When an O atom (bonded to 3 Ga; 4.00 Å from the defect) at an O vacancy holding one H (charge +1; as H on metal; the missing O was bonded to 4 Ga; nearest metals Ga at 1.9 Å, Ga at 2.2 Å, Ga at 2.3 Å, Ga at 2.5 Å and Ga at 3.3 Å) in indium gallium oxide (amorphous, 1 In per 5 Ga) is calculated with HSE06 on r2SCAN geometries (remark: such values missed their lab check; a learned potential made the glass), the NQCC C_Q for ¹⁷O is 2.84 MHz.
When an O atom (bonded to 2 In and 1 Ga; 3.33 Å from the defect) at interstitial H (charge -1; as H on metal; nearest metals In at 1.8 Å, Ga at 2.4 Å, Ga at 2.9 Å, In at 2.9 Å and Zn at 3.0 Å) in amorphous 3:2:1 indium-gallium-zinc oxide is calculated with r2SCAN (remark: such values missed their lab check; a learned potential made the glass; usually not the lowest form at this charge), the NQCC C_Q for ¹⁷O is -3.97 MHz and the quadrupolar asymmetry is 0.82.
We ran HSE06 on r2SCAN geometries on an O atom (bonded to 1 In and 2 Ga; 2.79 Å from the defect) at interstitial H (charge -1; as a hydroxyl; nearest metals Ga at 2.3 Å, Ga at 2.4 Å, Ga at 2.6 Å, Ga at 3.0 Å and In at 3.3 Å) in amorphous In-Ga oxide (In:Ga = 1:2) (remark: such values missed their lab check; a learned potential made the glass; metals trap two of the electrons, and in HSE06 such forms are almost never as stable as charge +1) and found that its NQCC C_Q for ¹⁷O is 4.70 MHz.
We ran r2SCAN with semicore states on an O atom (bonded to 3 Ga at 1.86 to 1.94 Å) in amorphous Ga-Zn oxide (Ga:Zn = 5:1) (defect-free, quenched sample 5) (remark: such values missed their lab check; a learned potential made the glass) and found that its NQCC C_Q for ¹⁷O is 5.25 MHz.
When an O atom (bonded to 3 Ga; 3.55 Å from the defect) at interstitial H (charge +1; as a hydroxyl; nearest metals Ga at 2.3 Å, Zn at 2.4 Å, Ga at 2.5 Å, Ga at 2.5 Å and Zn at 2.6 Å) in gallium zinc oxide (amorphous, 2 Ga per 1 Zn) is calculated with r2SCAN (remark: such values missed their lab check; a learned potential made the glass), the NQCC C_Q for ¹⁷O is 6.22 MHz and the quadrupolar asymmetry is 0.07.
When an O atom (bonded to 2 In and 2 Zn; to 3 In and 2 Zn without the defect; 2.59 Å from the defect) at interstitial H (charge -1; as H on metal; nearest metals In at 1.9 Å, In at 1.9 Å, In at 2.5 Å, In at 3.1 Å and In at 3.4 Å) in indium zinc oxide (amorphous, 2 In per 1 Zn) is calculated with HSE06 on r2SCAN geometries (remark: such values missed their lab check; a learned potential made the glass; the structure isn't a minimum in HSE06; usually not the lowest form at this charge; includes a lasting rearrangement of the glass), the NQCC C_Q for ¹⁷O is 3.17 MHz.